First-principles data

- Ti$_{2}$NiB$_{2}$ (space group Cmmm): r²SCAN formation enthalpy -0.81 eV/atom